{"compound": "UMoB4", "space_group": "Pbam", "method": "r2SCAN", "remark": "metallic, and in good metals electrons carry most of the heat", "Debye sound velocity [km s⁻¹]": 4.91, "maximum sound velocity over all directions [km s⁻¹]": 7.33, "minimum acoustic velocity v_min over all propagation directions [km s⁻¹]": 3.85, "polycrystalline specific acoustic impedance ρv_L [MRayl]": 69.7, "Cahill minimum thermal conductivity κ_min at 300 K [W m-1 K-1]": 1.44}